Simulation summary

HSE06 on r²SCAN geometries gives an O atom (bonded to 3 In and 1 Zn at 2.01 to 2.31 Å) in amorphous InZnO_x (In/Zn = 5/1) (defect-free, quenched sample 3) (remark: such values missed their lab check; a learned potential made the glass) a quadrupole coupling C_Q of ¹⁷O of -1.82 MHz.
r2SCAN predicts that an O atom (bonded to 2 In and 1 Ga; 3.50 Å from the defect) at an O vacancy (charge +2; the missing O was bonded to 2 Ga and 1 Zn; nearest metals Zn at 2.0 Å, Ga at 2.3 Å, Ga at 2.6 Å, In at 3.0 Å and Ga at 3.7 Å) in amorphous multicomponent oxide with In, Ga and Zn cations in a mole ratio of 1:4:1 (remark: such values missed their lab check; a learned potential made the glass; includes a lasting rearrangement of the glass) has a quadrupole coupling C_Q of ¹⁷O of 6.12 MHz and a field-gradient asymmetry η of 0.16.
r2SCAN predicts that an O atom (bonded to 2 In and 2 Zn at 1.96 to 2.18 Å) in amorphous InZnO_x (In/Zn = 1/2) (defect-free, quenched sample 6) (remark: such values missed their lab check; a learned potential made the glass) has a quadrupole coupling C_Q of ¹⁷O of -1.37 MHz and a field-gradient asymmetry η of 0.68.
LAK on r²SCAN geometries predicts that an O atom (bonded to 3 Ga; 2.77 Å from the defect) at an O vacancy (charge 0; the missing O was bonded to 3 Ga; nearest metals Ga at 1.5 Å, Ga at 1.7 Å, Ga at 1.9 Å, Ga at 3.6 Å and Ga at 3.6 Å) in amorphous InGaO_x (In/Ga = 1/5) (remark: such values missed their lab check; a learned potential made the glass; the sign means little, as η is near 1) has a quadrupole coupling C_Q of ¹⁷O of 4.11 MHz.
r2SCAN gives an O atom (bonded to 2 Ga and 1 Zn; 3.17 Å from the defect) at interstitial H (charge -1; as a hydroxyl; nearest metals Ga at 2.4 Å, Zn at 2.4 Å, Zn at 2.5 Å, Ga at 3.0 Å and Ga at 3.4 Å) in amorphous GaZnO_x (Ga/Zn = 2/1) (remark: such values missed their lab check; a learned potential made the glass; metals trap two of the electrons; includes a lasting rearrangement of the glass) a quadrupole coupling C_Q of ¹⁷O of 5.11 MHz and a field-gradient asymmetry η of 0.30.
HSE06 on r²SCAN geometries gives an O atom (bonded to 2 In and 1 Zn; 2.85 Å from the defect) at interstitial H (charge +1; as a hydroxyl; nearest metals Zn at 2.3 Å, In at 2.6 Å, In at 2.7 Å, In at 2.7 Å and In at 2.8 Å) in amorphous In-Zn oxide (In:Zn = 2:1) (remark: such values missed their lab check; a learned potential made the glass; the structure isn't a minimum in HSE06) a quadrupole coupling C_Q of ¹⁷O of 4.95 MHz.
LAK on r²SCAN geometries predicts that an O atom (bonded to 4 In; 3.38 Å from the defect) at interstitial H (charge +1; as a hydroxyl; nearest metals In at 2.4 Å, In at 2.4 Å, In at 2.8 Å, In at 2.9 Å and In at 2.9 Å) in amorphous InGaO_x (In/Ga = 3/1) (remark: such values missed their lab check; a learned potential made the glass) has a quadrupole coupling C_Q of ¹⁷O of -1.60 MHz.
r2SCAN predicts that an O atom (bonded to 1 Ga and 2 Zn; 3.52 Å from the defect) at an O vacancy (charge 0; the missing O was bonded to 1 Ga and 3 Zn; nearest metals Zn at 1.6 Å, Ga at 1.6 Å, Zn at 1.8 Å, Ga at 3.0 Å and Zn at 3.0 Å) in amorphous GaZnO_x (Ga/Zn = 1/1) (remark: such values missed their lab check; a learned potential made the glass) has a quadrupole coupling C_Q of ¹⁷O of 4.75 MHz and a field-gradient asymmetry η of 0.21.
HSE06 on r²SCAN geometries gives an O atom (bonded to 3 Zn; 3.63 Å from the defect) at interstitial H (charge -1; as a hydroxyl; nearest metals Zn at 2.4 Å, Zn at 2.5 Å, Zn at 2.6 Å, Zn at 2.6 Å and Zn at 2.8 Å) in amorphous GaZnO_x (Ga/Zn = 1/5) (remark: such values missed their lab check; a learned potential made the glass; it may ionize in a larger cell; metals trap two of the electrons, and in HSE06 such forms are almost never as stable as charge +1; includes a lasting rearrangement of the glass) a quadrupole coupling C_Q of ¹⁷O of 3.76 MHz.
LAK on r²SCAN geometries gives an O atom (bonded to 2 In, 1 Ga and 1 Zn; 2.83 Å from the defect) at an O vacancy holding one H (charge +1; as H on metal; the missing O was bonded to 3 In; nearest metals In at 2.1 Å, In at 2.2 Å, In at 2.9 Å, In at 3.7 Å and In at 3.7 Å) in amorphous multicomponent oxide with In, Ga and Zn cations in a mole ratio of 4:1:1 (remark: such values missed their lab check; a learned potential made the glass) a quadrupole coupling C_Q of ¹⁷O of 2.54 MHz.
LAK on r²SCAN geometries predicts that an O atom (bonded to 3 In; to 4 In without the defect; 2.38 Å from the defect) at an O vacancy holding one H (charge -1; as H on metal; the missing O was bonded to 4 In; nearest metals In at 1.5 Å, In at 2.1 Å, In at 2.2 Å, In at 2.5 Å and Zn at 3.7 Å) in amorphous multicomponent oxide with In, Ga and Zn cations in a mole ratio of 5:1:6 (remark: such values missed their lab check; a learned potential made the glass; it may ionize in a larger cell; metals trap two of the electrons, and in HSE06 such forms are almost never as stable as charge +1) has a quadrupole coupling C_Q of ¹⁷O of 4.58 MHz.
LAK on r²SCAN geometries gives an O atom (bonded to 3 In; 3.78 Å from the defect) at interstitial H (charge +1; as a hydroxyl; nearest metals In at 2.5 Å, In at 2.5 Å, In at 2.6 Å, In at 2.9 Å and Ga at 3.0 Å) in amorphous InGaO_x (In/Ga = 2/1) (remark: such values missed their lab check; a learned potential made the glass) a quadrupole coupling C_Q of ¹⁷O of 4.34 MHz.
LAK on r²SCAN geometries gives an O atom (bonded to 1 In and 2 Ga; to 1 In and 3 Ga without the defect; 2.04 Å from the defect) at an O vacancy (charge +2; the missing O was bonded to 2 In and 1 Ga; nearest metals Ga at 2.2 Å, In at 2.5 Å, Ga at 2.5 Å, In at 2.9 Å and In at 3.5 Å) in amorphous InGaO_x (In/Ga = 1/2) (remark: such values missed their lab check; a learned potential made the glass) a quadrupole coupling C_Q of ¹⁷O of 4.25 MHz.
HSE06 on r²SCAN geometries gives an O atom (bonded to 4 Zn; to 5 Zn without the defect; 2.89 Å from the defect) at an O vacancy (charge +2; the missing O was bonded to 1 Ga and 3 Zn; nearest metals Ga at 2.1 Å, Zn at 2.4 Å, Zn at 2.4 Å, Zn at 2.6 Å and Zn at 3.3 Å) in amorphous Ga-Zn oxide (Ga:Zn = 1:2) (remark: such values missed their lab check; a learned potential made the glass; includes a lasting rearrangement of the glass) a quadrupole coupling C_Q of ¹⁷O of 2.48 MHz.
LAK on r²SCAN geometries predicts that an O atom (bonded to 3 Ga; 2.50 Å from the defect) at an O vacancy (charge 0; the missing O was bonded to 3 Ga; nearest metals Ga at 1.4 Å, Ga at 1.5 Å, Ga at 2.3 Å, Ga at 3.3 Å and Ga at 3.3 Å) in Ga2O3 in the amorphous phase (remark: such values missed their lab check; a learned potential made the glass) has a quadrupole coupling C_Q of ¹⁷O of -4.36 MHz.
HSE06 on r²SCAN geometries gives an O atom (bonded to 1 In, 1 Ga and 1 Zn; 3.43 Å from the defect) at an O vacancy (charge +2; the missing O was bonded to 1 In, 1 Ga and 1 Zn; nearest metals Zn at 1.8 Å, In at 2.3 Å, Ga at 2.5 Å, Ga at 3.5 Å and In at 4.0 Å) in low-density a-InGaZnO4 model with ρ = 5.24 g·cm⁻³ (remark: such values missed their lab check; a learned potential made the glass; includes a lasting rearrangement of the glass) a quadrupole coupling C_Q of ¹⁷O of 5.84 MHz.